Simulation summary

## CoSi2 in Fm-3m, cleavage through a sheet of N on Si sites in the (111) plane, fluorite-type structure, 2.05 N per nm² or 1 per 4 primitive cells of the plane, neutral cell, cut between atomic planes 1.53 Å apart, with Si outermost on both sides
RPBE on rescaled r2SCAN geometries results
remark: not checked against measurements; may be of another magnetic state
change in unrelaxed cleavage energy per N atom with respect to the pristine crystal: -0.04 eV
maximum traction under rigid separation (estimated at the r2SCAN peak-traction opening): 25.8 GPa
relative change in cohesive strength vs. the pure crystal (estimated at the r2SCAN peak-stress separation): 2.7 %